Calculated properties

1. Al2 Bi1 O6 Sc1 (No. 146), (0001)-plane biaxial strain: +3%: r2SCAN V/N 10.8 Å^3/atom
2. Hg4 S1 Se3 (No. 156): r2SCAN (remark: without LO-TO splitting) ω_max(Γ) 244 cm⁻¹
3. Cd1 Ge1 Mg1 O6 Sn1 (No. 146), ε_biax = +3% in the (0001) plane, all other strains zero: vdW-DF-cx m_e* 0.19 m_e
4. As1 F1 Sn1 (No. 216), at a pressure of 3 GPa: PET-OMat-S (machine-learned potential) V/N 19.3 Å^3/atom